Simulation summary

We ran rev-vdW-DF2 on r2SCAN+rVV10 geometries on the reaction Ge-O + HF → Ge-F + H-O of one molecule with one Ge-O bond in amorphous-phase GeO2 (a single typical 1.75 Å bond between the attacked Ge (bound to 4 O) and the leaving O (bound to 2 Ge, bond angle 132°)) (remark: the same calculation in r2SCAN+rVV10 missed its lab check on reaction energies; a learned potential made the glass; the attacked bond doesn't fully break) and found that its reaction energy (from the free gas and the empty glass, negative if favourable) is -0.08 eV.

When interstitial Ta in 4H-SiC (P63mc) is calculated with DD-RSH-CAM (remark: a lower state may be missing; spin-orbit coupling matters here, and is left out; less sure for a partly filled d or f shell; this method missed its lab check), the transition level above valence band (+4/+3) is 0.40 eV, the transition level below conduction band (+4/+3) is 2.94 eV, the transition level above valence band (+3/+2) is 1.22 eV, the transition level below conduction band (+3/+2) is 2.12 eV, the transition level above valence band (+2/+1) is 1.78 eV and the transition level below conduction band (+2/+1) is 1.56 eV.

When a Cr-for-Be substitution in α-beryllia (q = -1, 5 unpaired spins) is calculated with r2SCAN + T-matrix (remark: not checked against measurements; the defect's scattering is probably a little low; a weak resonance can come from the cell's size; leaves out scattering by the defect's spin or reorientation), the resonant phonon-scattering frequency is 3.8 THz.

We ran scalar-relativistic ωB97M-V on an isolated neutral Ru–Bi atom pair (spin treatment: unrestricted, state: lowest found) (remark: unlike r2SCAN's) and found that its net number of unpaired spins (0.9 Å apart) is 1.

We ran HSE06 (relaxed in HSE06) on the O-site N dopant in a-InGaZnO4 (3 K/ps quench) (oxygen site, original nearest neighbors: Zn 1.98 Å, In 2.15 Å, In 2.17 Å, In 2.19 Å) (remark: a learned potential made the glass; not checked against measurements, and a related check on crystals missed; one site in one model) and found that its effective correlation energy U is 0.00 eV.

We ran PBEsol on the band of the O-H stretch of hydrogen-bonded OH bonded to Si (the lower in wavenumber of 2 such; one mode per cell) at the reacting site before the step O-H* + SiMe3(NMe2) → O-SiMe2(NMe2)* + CH4 on OH-terminated amorphous SiO2 (4.1 OH nm⁻²) (cell area 1.5 nm²) (remark: such values missed their lab check in r2SCAN+rVV10; one small patch, and a learned potential made the glass) and found that its harmonic wavenumber is 3166 cm-1.

We ran HSE06 on r2SCAN+rVV10 geometries on Ge-doped wurtzite AlN with Ge on 18.8% of cation sites and charge-compensating vacancies on 6.25% of cation sites (no applied stress, one SQS realization with cell contents Al36Ge9N48) (remark: this method missed its lab check) and found that its computed band gap (counting any defect levels) is 3.8 eV.

When Ir(111) with one Ir atom 2.2 Å below the surface replaced by Ag is calculated with BEEF-vdW on rescaled rev-vdW-DF2 geometries (remark: the same calculation in rev-vdW-DF2 missed its lab check on pure metals), the substitution energy (Ag taken from solid Ag, Ir returned to solid Ir) is 1.53 eV and the segregation energy (from the like site 4.4 Å deep, negative if this site is favored) is -0.11 eV.

When an O atom (bonded to 3 In at 2.04 to 2.06 Å) in amorphous In-Ga-Zn-O (In:Ga:Zn = 2:1:1) (defect-free, melt-quenched sample 4) is calculated with LAK on r2SCAN geometries (remark: such values missed their lab check; a learned potential made the glass), the quadrupole coupling C_Q of ¹⁷O is 4.32 MHz.

We ran ωB97M-V//r2SCAN+rVV10 on the reaction O-H* + SnCl4 → O-SnCl3* + HCl on a-Al2O3 with a surface OH coverage of 7.2 per nm² (1.11 nm² supercell) (remark: not checked against measurements; one patch of a glass that a learned potential made; other bonds change too; the slab has a lower form) and found that its reaction energy (from the separated reactants to the separated products) is -0.44 eV.

We ran r2SCAN+rVV10//rev-vdW-DF2 on the reaction Ti(N(CH3)2)2Cl2* → Ti(CH3NCH2)(N(CH3)2)Cl2* + H* on Si-terminated C54-TiSi2(111) (remark: the same calculation in rev-vdW-DF2 missed its lab check; the barrier may be too low, as DFT didn't follow the whole path) and found that its activation barrier from the adsorbed reactant is 1.31 eV and its energy of the transition state relative to the gas-phase reactant is -0.54 eV.

When a bilayer of α-In2Se3 (fourfold side up) on α-In2Se3 (fourfold side down) in AbBcA AcBbA stacking (under +2% biaxial strain, stacking listed bottom to top, anions in uppercase) is calculated with optB86b-vdW (remark: not checked against measurements; sensitive to the choice of valence shells), the energy relative to AbBcA BaCcB stacking is 126.78 meV per unit cell and the interlayer spacing between the facing atomic planes is 3.808 Å.